1. tin dioxide (P3121), +1% equibiaxial strain in (10-10), other strain components zero: PBE0 (remark: doubtful: it includes the strain energy of another functional's geometry) E_strained − E_unstrained 1.595 meV per atom
2. InGaO3 (R32), (0001) in-plane biaxial strain of +2%: GGA-PBEsol E_strained − E_unstrained 9.836 meV per atom, mean in-plane stress (negative in compression) 7.156 GPa
3. CuPt-ordered InP0.5As0.5, (0001) in-plane biaxial strain of -1%: GGA-PBEsol E_strained − E_unstrained 2.505 meV per atom, mean in-plane stress (negative in compression) -1.326 GPa
4. PtCu4 (R-3m), (0001) in-plane biaxial strain of +0.5%: MEAM (force field) E_strained − E_unstrained 0.545 meV per atom, mean in-plane stress (negative in compression) 1.342 GPa
5. PtNiTe2 (P-3m1), +1.5% uniaxial strain along [1-100]: PET-OMat-S (machine-learned potential) E_strained − E_unstrained 1.062 meV per atom, uniaxial normal stress (compression negative) 1.064 GPa
6. In5AlP6 (Cm), -1% [001] uniaxial strain: MACE-MPA-0 (machine-learned potential) E_strained − E_unstrained 0.701 meV per atom, uniaxial normal stress (compression negative) -0.881 GPa
7. NiCu (Pmmn), (001) in-plane biaxial strain of +0.75%: MEAM (force field) E_strained − E_unstrained 1.163 meV per atom, mean in-plane stress (negative in compression) 2.132 GPa
8. MgCdSTe (P3m1), +3% equibiaxial strain in (0001), other strain components zero: PBE+D3(BJ) E_strained − E_unstrained 15.95 meV per atom, mean in-plane stress (negative in compression) 2.731 GPa